Ge₄SSe₂Te [Cm, No. 8] / PBE+D2 (remark: doubtful: it includes the strain energy of another functional's geometry) / relative energy taking the Pm atomic ordering with 22% unlike-species pairs as zero -0.235 meV/atom